Calculated properties

Q: What does GGA-PBEsol give for Al2S2Se in Imm2?
A: The lowest optical phonon at the zone centre (negative if imaginary) is 51.12 cm⁻¹.

Q: What does r²SCAN give for ordered Ba3In2As0.5P3.5 in P1?
A: The mean distance from As to its 2 nearest neighbours is 2.714 Å.

Q: What does MACE-MPA-0 (machine-learned potential) give for PdMgBa2 in R3m?
A: The bulk modulus is 14 GPa.

Q: What does r²SCAN give for ordered Mg0.4Cd0.6S in R-3m ((10-10)-plane biaxial strain: +2%, cell clamped out of plane)?
A: The mean distance to the nearest neighbour is 2.681 Å, the shortest distance from Mg to its first shell of neighbours is 2.647 Å and the longest distance from Mg to its first shell of neighbours is 2.680 Å.